Calculated properties

According to r2SCAN+D3(BJ), Mg2Ga2S3Te2 (P-3m1, no. 164) (remark: without LO-TO splitting) has a top zone-centre optical mode of 449 cm-1.
According to SevenNet-l3i5+D3(BJ) (machine-learned potential), BaCa3Se4 (Cmmm) (remark: without LO-TO splitting) has a top zone-centre optical mode of 221 cm-1.
At the DFT-r2SCAN level, intermetallic NiCu3 (Pm-3m, no. 221) (using the NiPt3 cell parameters) (remark: doubtful) shows a frequency of the lowest Γ-point optical mode (negative values denote imaginary frequencies) of 97.18 cm-1.
At the DFT-HSE06 level, intermetallic TaPd (P4/mmm, no. 123) shows a θ_D from elastic constants of 299.0 K.
At the DFT-PBEsol level, the lead titanium oxide Pb2Ti3O8 (C2/m, no. 12) (+1% biaxial strain parallel to (010)) shows a frequency of the lowest Γ-point optical mode (negative values denote imaginary frequencies) of 72.41 cm-1, a direction-averaged optical dielectric constant of 6.278 and a static refractive index n(0) averaged over directions of 2.506.
At the DFT-r2SCAN level, MgInNO (Pmc21) shows a unit cell dimension a of 3.469 Å, a length of lattice vector b of 5.898 Å, a lattice parameter c of 5.444 Å, a crystal density of 5.042 g/cm³ and an average nearest-neighbour interatomic distance of 2.044 Å.
According to HSE12, intermetallic PdIn2 (I4/mcm, no. 140) has a frequency of the lowest Γ-point optical mode (negative values denote imaginary frequencies) of 78.03 cm-1.
At the DFT-PBEsol level, the nickel tungsten selenide NiWSe4 (P2/c, no. 13) shows a frequency of the lowest Γ-point optical mode (negative values denote imaginary frequencies) of 44.77 cm-1.
At the DFT-r2SCAN level, In3BP2Sb2 (Pmm2) shows a formation enthalpy of 0.1 eV/atom.
According to PET-MAD-S 1.6 (machine-learned potential), ordered GaP0.2As0.8 (Imm2, no. 44) has a formation enthalpy of -0.5 eV/atom.
According to DFT (LDA), ordered RbCl0.25Br0.75 (Pm-3m, no. 221) (+2.4% strain along [110], no Poisson relaxation) has a calculated bandgap energy of 3.9 eV.
According to DFT-HSE06, the cesium mercury lead sulfide Cs2Hg3Pb2S8 (P-1, no. 2) has a crystal density of 5.262 g/cm³, an average nearest-neighbour interatomic distance of 2.595 Å, a unit cell dimension a of 6.971 Å, a length of lattice vector b of 8.219 Å, a lattice parameter c of 9.594 Å and a mean distance d_avg of the 4 nearest atoms from the Pb site of 2.494 Å.
According to DFT-r2SCAN, the lithium nickel bromide LiNiBr4 (I-4, no. 82) (remark: not the ground state) has a hole conductivity effective mass (directional harmonic mean) of 1.207 m_0 and a maximum spin magnetic moment on a single atom of 1.712 μB.
At the DFT-r2SCAN level, In3Al2Sb5 (I-4m2) (remark: without LO-TO splitting) shows a top zone-centre optical mode of 318 cm-1.
According to MACE-MPA-0 (machine-learned potential), ordered Ge0.125Si0.875 (Pmm2, no. 25) has an atomic volume of 21 Å³ per atom.
At the LDA (VWN) level, intermetallic VPtAl2 (P4/mmm, no. 123) shows a near-Fermi-level density of states (DOS, window half-width ≈ 0.2 eV) of 0.683 states/eV per atom and an average band velocity magnitude at E_F of 3.288 10⁵ m/s.